Computed values

Hg3Ge3Si5O17 (space group P1, No. 1) by DFT-r2SCAN → net magnetic moment μ 0.00 Bohr magnetons per atom
CuK2SbCl6 (space group Fm-3m, No. 225) by r2SCAN+rVV10 → density 3.01 g/cc, energy above the convex hull of competing phases 56 meV atom⁻¹, cohesive energy (E_coh) 3.12 eV/atom
Al2MgTe4 (space group R-3m, No. 166) by r2SCAN+rVV10 → average electron effective mass 0.34 m_e
TlCuThSe3 (space group Cmcm) by r2SCAN+rVV10 → lowest optical phonon frequency at Γ 26 cm-1, frequency of the highest optical mode at the Γ point (LO–TO splitting included) 223 cm-1
Ga5Sr5Si3H2 (space group R3m, No. 160) by DFT-r2SCAN → net magnetic moment μ 0.00 Bohr magnetons per atom
NaC4N3 (space group P-1, No. 2) by DFT-r2SCAN → density 1.51 g/cc, energy above the convex hull of competing phases 304 meV atom⁻¹, cohesive energy (E_coh) 5.62 eV/atom
YMgSn (space group I4/mmm) by anisotropic Eliashberg theory in r2SCAN → superconducting transition temperature from anisotropic Eliashberg theory with the r2SCAN functional 0.0 K
Na3MoN3 (space group Cc) by DFT-r2SCAN → electronic dielectric constant 4.60, lowest optical phonon frequency 57 cm-1, frequency of the highest optical mode at the Γ point (LO–TO splitting included) 954 cm-1, wavenumber span over which the real part of the dielectric function ε1 is negative, within 770 to 1250 cm⁻¹ 47 cm-1
Ni2MgLa2 (space group P4/mbm, No. 127) by DFT-r2SCAN → volume per atom 22.6 Å^3/atom
Li4Na2S3 (space group Amm2, No. 38) by r2SCAN+rVV10 → net magnetic moment μ 0.00 Bohr magnetons per atom
GaZnMnGe2 (space group Cmme, No. 67) by DFT-r2SCAN → E_f 0.05 eV/atom
GaReSi (space group Cmcm, No. 63) by r2SCAN+rVV10 → density 11.67 g/cc, cohesive energy (E_coh) 5.58 eV/atom
SCl4 (space group P2/c) by DFT-HSE06 → calculated VBM–CBM gap 3.44 eV
AuRbBr3 (space group C2/m, No. 12) by r2SCAN+rVV10 → net magnetic moment μ 0.00 Bohr magnetons per atom
Rh4Ge3Te5 (space group R3, No. 146) by DFT-r2SCAN → root-mean-square Fermi speed ⟨v_F²⟩^(1/2) 2.43 10⁵ m/s
Sn11PbN16 (space group P-4m2, No. 115) by DFT-HSE06 → calculated VBM–CBM gap 1.39 eV